Task: estimate the ωB97M-V/SMD//B3LYP-D4 result for the second transition state for hydrolysis of the Ga–As bond in the GaAs cluster model Ga(OH)2(H2O)-AsH2 in water (no further explicit waters, etchant at 1 mol/L, hydrolysis; at this point: Ga-As breaks).
Answer: WBI(Ga–As_leaving) 0.34, IAO atomic charge at the Ga centre 1.25 e and IAO charge on the leaving As 0.25 e